DFT results

compound, space group, case, theory, remark, result
Nb2Mo3, R-3m, -, MS1, -, density of states within about 0.2 eV of the Fermi level 0.540 states/eV per atom
AgZn4, C2/m, -, PET-MAD-S 1.6 (machine-learned potential), without LO-TO splitting, top optical phonon 177 cm-1
Cr3N, P6_322, ε_biax = -1.5% in the (0001) plane, HSE06, -, lowest optical phonon at the zone centre (negative if imaginary) -65.54 cm⁻¹
GeSn2, P3m1, -, SevenNet-0 (machine-learned potential), without LO-TO splitting, top optical phonon 204 cm-1
V5Co, Cmmm, -, PBEsol, without LO-TO splitting, top optical phonon 316 cm-1
CaCdSn3O8, Cm, -, PBEsol, -, mean electron mass 0.28 m_e
PdB4, R-3m, -, r2SCAN, -, "resistivity times mean free path, ρλ (along c) 12.93 10⁻¹⁶ Ω m²"
Ge2TeSe4S2, C2, uniaxial strain ε = -3% along [010], r2SCAN+rVV10, -, longest distance from Se to its first shell of neighbours 2.773 Å; mean transverse strain 0.880 %
CaZnGa2Al, I-4m2, ε_biax = +1.5% in the (001) plane, BEEF-vdW, -, volume 20.5 Å³/atom
RuIr3, I4/mmm, -, PBEsol, -, resistivity from phonons at 300 K (in the basal plane) 5.290 μΩ cm; resistivity from phonons at 300 K (along c) 5.480 μΩ cm; electron-phonon coupling constant λ 0.434; electrons' mean free path at 300 K 7.963 nm
ZrTiS6, Pm, [010]–[001] shear strain: +1.8%, r2SCAN+D3(BJ), -, calculated smallest direct gap 0.898 eV
Hg5S2SeTe2, I-4m2, -, PBEsol, -, bulk modulus 50 GPa